When a neutral W-on-Hf antisite (site 2 of 3) in Hf3W3C4Si2 (P3m1) (48-atom cell, from the pure elements) is calculated with DFT-HSE06 (remark: doubtful: it includes the strain energy of another functional's geometry), the formation energy is 1.61 eV.
We ran DFT-HSE06 on a neutral N interstitial defect in ordered Mn5Ge1.5Si1.5 (#189) (32-atom supercell, referenced to the pure elements) (remark: doubtful: it includes the strain energy of another functional's geometry) and found that its formation energy is 0.32 eV.
When a neutral Ru vacancy defect (4-fold site) in Nb3Ru5B2 (niobium ruthenium boride) (#127) (40-atom supercell, referenced to the pure elements) is calculated with optB88-vdW (remark: doubtful: it includes the strain energy of another functional's geometry), the formation energy is 2.25 eV.
When a neutral Te-on-S antisite (site 2 of 2) in Zn4S3Te (P-4m2) (32-atom cell, from the pure elements) is calculated with DFT-PBEsol, the formation energy is 1.18 eV.
We ran DFT-HSE06 on a neutral Pb vacancy defect (site 2 of 4) in Pb4SnZnTe6 (lead tin zinc telluride) (#1) (36-atom supercell, referenced to the pure elements) (remark: doubtful: it includes the strain energy of another functional's geometry) and found that its formation energy is 1.69 eV.
We ran vdW-DF-C09 on a neutral native Mn interstitial in CsMnCrF6 (cesium manganese chromium fluoride) (#149) (27-atom supercell, referenced to the pure elements) (remark: doubtful: it includes the strain energy of another functional's geometry) and found that its formation energy is 2.79 eV.
When a neutral Pt vacancy (5-fold site) in Ca2Pt3PdSi4 (C222) (30-atom cell, from the pure elements) is calculated with SCAN+rVV10 (remark: doubtful: it includes the strain energy of another functional's geometry), the formation energy is 4.30 eV.
We ran MS1 on a neutral Ca vacancy defect in calcium metagermanate (#148) (40-atom supercell, referenced to the pure elements) (remark: doubtful: it includes the strain energy of another functional's geometry) and found that its formation energy is 8.42 eV.